Simulation summary

B6O13Zn4 (I-43m), Se substitutional on O (4-fold site), 7.69% Se-doped
functional: HSE12
computed maximum gap around the Fermi energy: 6.639 eV
computed electronic gap between occupied and empty levels: 6.639 eV
expt.: undoped B6O13Zn4 (I-43m): band gap 5.8 eV

InP, Ru substitutional on In, 1 out of 16
functional: GGA-PBEsol
substitution energy: 1.58 eV

Ca2LiO6Ru (P2_1/c), neutral Li monovacancy, supercell size: 40 atoms
functional: HSE
density of states within about 0.4 eV of the Fermi energy: 0.091 states/eV per atom
spin polarization ratio near the Fermi energy: 90.07 %
total spin magnetic moment of the cell: 3 μB
largest on-site spin moment: 0.549 μB

ordered PbS0.5Te0.5(11-20) (R3m), 10.6 Å slab
functional: r²SCAN+rVV10+SOC
computed band gap: 1.06 eV